Compound; Symmetry; System; Method; Surface energy [J/m2]
trigonal Pb6 S5 Se1 (10-10); #164; 10.9 Å thin film; MACE-MPA-0 (machine-learned potential); 0.3